* hafnium silicate (Cmmm), biaxially strained by -3% in the (001) plane, cell otherwise fixed: PET-OMAD-S (machine-learned potential) lowest q = 0 optical phonon frequency ν$_{opt}$ (minus sign if imaginary) 61.31 cm⁻¹
* platinum disulfide (P$\bar{3}$m1), +2% biaxial strain parallel to (0001): LDA lowest q = 0 optical phonon frequency ν$_{opt}$ (minus sign if imaginary) 277.6 cm⁻¹